Computed values

[r²SCAN+rVV10] Hf2ScS6 in P-3m1, no. 164: calculated band gap = 0.0 eV
[HSE] OsSc2Si in F-43m, no. 216: calculated minimum direct energy gap = 1.55 eV, calculated band gap in the presence of spin-orbit coupling = 0.36 eV